HSE06-D3//r2SCAN+rVV10 predicts that atomic N adsorbed on aminated monoclinic HfO2(001), with 3.8 bridging NH2 and 3.8 bridging OH per nm² (0.95 adsorbates per nm²) (remark: not checked against measurements; the surface is metastable, as it has a lower form; at best metastable, as a reacted form is lower in r2SCAN+rVV10; a bond of the surface opens) has an E_ads (negative for stable adsorption) of -1.64 eV and an adsorption energy E_ads, with ½ E(N2) as the adsorbate reference of 3.26 eV. a mean-field microkinetic model on rev-vdW-DF2 (worse than guessing on published processes) predicts that thermal-mode ALD of Mo3Si, step 1 MoI4, step 2 Si2Cl6, step 3 H2, on the Si-terminated Mo3Si(110) growth surface (doses: 10 Pa for 2 s then 100 Pa for 10 s then 100 Pa for 10 s, with 5 s purges) (remark: this model missed its lab check; growth from the precursor alone may be false; by-products leave only because the model's crowding weakens their binding; unlimited, CVD-like growth from an endless supply of gas, off the film's composition, with solid MoI2 favoured) has a net Mo deposition per ALD cycle at 300 °C of 300 atoms/nm² and a net Si deposition per ALD cycle at 300 °C of 2.6 atoms/nm². r2SCAN+rVV10 on rescaled rev-vdW-DF2 geometries predicts that the NiSi(010) slab with one I atom substituted at the Si site 5.0 Å below its Ni/Si-terminated surface (unit cell with b < a < c) (remark: the same calculation in rev-vdW-DF2 missed its lab check on pure metals) has an E_sub (I from HI(g) − ½H2(g), Si to Si(s)) of 3.87 eV. r2SCAN+rVV10 gives an N atom (bonded to 2 H and C) of gaseous aniline (free molecule) a bonded N–H distance of 1.01 Å and a bonded N–C distance of 1.39 Å. DFT (r2SCAN) gives polar orthorhombic (Pca21) ZrO2 with La on 6.25% of the cation sites and compensating vacancies on 1.56% of the O sites (stress-free, one quasi-random Zr30La2O63 cell) (remark: not checked against measurements) a Hill bulk modulus, BH of 189 GPa and a GH of 94 GPa. hybrid DFT (HSE06) gives Tc substituting for Ga in wurtzite GaN in P6_3mc, hexagonal (net spin 1 μB at charge +1 and 0 μB at charge 0) (remark: such energies were too low in their lab check) a vertical photoluminescence energy for electron capture at charge +1 of 0.36 eV, a vertical electron photoionization energy of the defect in charge state 0 of 1.35 eV, a vertical luminescence energy for valence-band hole capture, initial defect charge 0 of 1.87 eV and a vertical absorption energy for exciting a valence band electron to the defect at charge +1 of 2.86 eV. rev-vdW-DF2 predicts that cyclo[C(CH2CH3)(SiI2)CHCHCHCH] on Ru/Si-terminated CsCl-type RuSi(110) (remark: this method missed its lab check) has an energy of formation from CH4(g), SiH4(g), HI(g) and H2(g) of 3.09 eV. r2SCAN with semicore states predicts that an O atom (bonded to 2 In and 2 Zn at 1.92 to 2.59 Å) in amorphous In-Zn-O with In:Zn = 1:2 (melt-quench model no. 2, without defects) (remark: such values missed their lab check; a learned potential made the glass) has a C_Q(¹⁷O) of 2.01 MHz.